Computed values

Within DFT-r2SCAN, TbCuGeH2 (P6_3/mmc, hexagonal) is found to have a volume of 11.8 Å³ per atom.
Ra2U2O7 (Imma, orthorhombic) was studied in r2SCAN+U, where its volume equals 18.0 Å³ per atom.